r2SCAN meta-GGA gives an In atom (bonded to 6 O; 3.84 Å from the defect) at an O vacancy (charge +2; the missing O was bonded to 1 In, 1 Ga and 2 Zn; nearest metals Zn at 1.9 Å, Ga at 2.1 Å, Zn at 2.5 Å, In at 3.0 Å and Ga at 3.1 Å) in InGaZnO₄ (amorphous) (remark: such values missed their lab check, which had only other elements; a learned potential made the glass) a quadrupole coupling constant C_Q of ¹¹⁵In of 173 MHz and an asymmetry parameter η of the electric field gradient tensor of 0.72.